Relaxed structures from a DFT study of Al on Mg's site next to Ga on Mg's site in MgO (Fm-3m)

They can include metastable forms and reference structures, such as a clean host or a free molecule. Learned potentials proposed many of the starting structures, and made any amorphous part.

A periodic cell (AlGaMg78O80), relaxed in r2SCAN:
160
Lattice="4.2038 8.4076 -8.4076 8.4076 8.4076 4.2038 8.4076 -8.4076 4.2038" pbc="T T T"
Al 4.22 8.408 -8.387
O 8.39 4.226 -6.305
Mg 4.203 6.298 -6.292
O 6.303 6.306 -6.303
Mg 8.402 6.306 -6.303
Mg 6.322 8.408 -6.287
Mg 8.402 10.509 -6.303
O 8.39 12.59 -6.305
O 12.624 1.986 -4.188
O 8.422 2.084 -4.205
Mg 10.511 2.102 -4.211
O 2.1 4.199 -4.2
Mg 4.202 4.201 -4.201
O 6.306 4.194 -4.206
Mg 8.414 4.202 -4.207
O 10.522 4.217 -4.182
Mg 12.609 4.223 -4.203
O 4.205 6.312 -4.213
Mg 6.31 6.291 -4.207
O 8.411 6.307 -4.208
Mg 10.509 6.312 -4.194
O 12.606 6.31 -4.203
O 6.303 8.408 -4.221
Mg 8.419 8.408 -4.207
O 10.512 8.408 -4.209
O 8.411 10.509 -4.208
Mg 10.509 10.504 -4.194
O 12.606 10.505 -4.203
O 10.522 12.598 -4.182
Mg 12.609 12.592 -4.203
O 12.624 14.83 -4.188
O 12.652 0 -2.181
Mg 6.303 8.408 -2.167
O 8.41 0 -2.108
O 2.116 2.113 -2.091
Mg 4.207 2.111 -2.102
O 6.306 2.096 -2.107
Mg 8.413 2.101 -2.102
O 10.514 2.114 -2.085
Mg 12.611 2.109 -2.089
O 14.711 2.102 -2.099
O 4.204 4.205 -2.101
Mg 6.308 4.199 -2.106
O 8.409 4.203 -2.101
Mg 10.505 4.205 -2.096
O 12.608 4.192 -2.109
Mg 14.711 4.205 -2.1
O 6.307 6.285 -2.127
Mg 8.402 6.307 -2.105
O 10.505 6.307 -2.093
Mg 12.601 6.299 -2.099
O 14.685 6.285 -2.102
O 8.425 8.408 -2.127
Mg 10.505 8.408 -2.099
O 12.59 8.408 -2.1
Mg 14.642 8.408 -2.108
O 16.598 8.408 -2.105
Mg 8.402 10.509 -2.105
O 10.505 10.508 -2.093
Mg 12.601 10.516 -2.099
O 14.685 10.53 -2.102
Mg 10.505 12.61 -2.096
O 12.608 12.623 -2.109
Mg 14.711 12.61 -2.1
Mg 10.505 0 -2.049
Mg 6.309 -2.097 -0.009
O 8.41 -2.098 0.001
Mg 10.509 -2.112 0.006
O 2.019 0 0.047
Mg 4.218 0 0.01
O 6.307 0 -0.003
Mg 8.405 0 0
O 10.518 0 -0.005
Mg 12.613 0 0.008
Mg 2.113 2.11 0.004
O 4.198 2.088 0.002
Mg 6.309 2.097 -0.009
O 8.41 2.098 0.001
Mg 10.509 2.112 0.006
O 12.612 2.096 -0.009
Mg 14.717 2.117 -0.004
Mg 4.208 4.203 0.004
O 6.307 4.178 -0.018
Mg 8.403 4.203 0.006
O 10.508 4.208 0.004
Mg 12.61 4.207 0.002
O 14.713 4.213 -0.002
Mg 16.821 4.206 -0.003
Mg 6.301 6.304 0.002
O 8.404 6.322 0.016
Mg 10.505 6.308 0.01
O 12.604 6.306 0.003
Mg 14.707 6.311 -0.006
O 16.829 6.324 -0.001
Mg 18.919 6.306 -0.007
Mg 8.385 8.408 -0.021
O 10.499 8.408 0.011
Mg 12.602 8.408 0.005
O 14.682 8.408 0.018
Mg 16.79 8.408 -0.022
Mg 10.505 10.508 0.01
O 12.604 10.51 0.003
Mg 14.707 10.505 -0.006
O 19.115 8.408 0.191
O 8.428 -4.19 2.116
Mg 10.513 -4.202 2.105
Mg 6.305 -4.144 2.102
O 6.306 -2.088 2.101
Mg 8.417 -2.095 2.103
O 10.514 -2.102 2.101
Mg 12.617 -2.1 2.102
O 4.202 0 2.097
Mg 6.31 0 2.101
O 8.407 0 2.092
Mg 10.51 0 2.1
O 12.593 0 2.077
O 6.306 2.088 2.101
Mg 8.417 2.096 2.103
O 10.514 2.102 2.101
Mg 12.617 2.1 2.102
O 14.715 2.123 2.077
Mg 6.305 4.144 2.102
O 8.428 4.19 2.116
Mg 10.513 4.202 2.105
O 12.611 4.202 2.102
Mg 14.716 4.208 2.098
O 16.817 4.205 2.103
O 6.314 6.103 2.11
Mg 8.398 6.305 2.107
O 10.523 6.295 2.112
Mg 12.615 6.297 2.102
O 14.714 6.311 2.097
Mg 16.821 6.307 2.102
O 18.921 6.294 2.119
Mg 10.558 8.408 2.107
O 12.605 8.408 2.122
Mg 14.712 8.408 2.098
O 8.593 8.408 2.302
O 14.709 0 3.994
O 10.498 -4.213 4.206
Mg 10.507 -2.097 4.208
O 12.609 -2.105 4.204
Mg 8.401 0 4.195
O 10.482 0 4.181
Mg 12.603 0 4.199
Mg 10.507 2.097 4.208
O 12.609 2.105 4.204
Mg 14.709 2.103 4.206
O 16.811 2.086 4.22
O 10.498 4.213 4.206
Mg 12.615 4.204 4.208
O 14.714 4.23 4.186
Mg 16.81 4.205 4.21
Mg 10.521 6.298 4.208
O 12.605 6.32 4.206
Mg 12.612 -2.101 6.302
Ga 14.672 0 6.267
Mg 12.612 2.101 6.302
Mg 16.806 2.103 6.31
O 14.721 2.304 6.314
